Simulation summary

2H-WSe2 in P63/mmc, As_Se, under +4.5% of biaxial strain in the (0001) plane, 1 in 16 / DFT-LDA (remark: doubtful: it includes the strain energy of another functional's geometry) / substitution energy 1.4 eV
monoclinic ordered Cs0.75K0.125Rb0.125Br0.5I0.5 in C2/m / GGA-PBEsol / mean electron effective mass 0.36 electron masses
monoclinic GeSi2N4 (010) in P21/m, 4.4 Å film / HSE06@PBE / electron affinity 4.9 eV
trigonal Cd4Zn2S3Se3 in P3m1 / HSE06@PBE / theoretical widest gap near the Fermi level 1.415 eV / theoretical gap between filled and empty levels 1.415 eV
tetragonal MoGeSi (110) in I4mm, 4.6 Å film / WC (remark: doubtful: it includes the strain energy of another functional's geometry) / surface energy 2.0 J/m²
rock-salt ScS in Fm-3m, (110) surface, 5.5 Å film / MACE-MPA-0 (machine-learned potential) / surface energy 0.9 J/m²
tetragonal Rb2SnClI5 in I4mm / MACE-MPA-0 (machine-learned potential) / formation energy -1.1 eV per atom
tetragonal AuCuAl4 in I422, neutral Cu_Au, 24-atom cell / GGA-PBEsol / density of states within about 0.4 eV of the Fermi level 0.340 states/eV per atom